Simulation summary

GGA-PBEsol gives the (11-20) surface of Ir2RhCo3 (P3m1) (6.6 Å thin film) a magnetic moment of 0.9 Bohr magnetons per atom.

HSE predicts that the (110) surface of RuCoCu2 (P4/mmm) (3.5 Å thin film) has a magnetic moment of 0.9 Bohr magnetons per atom.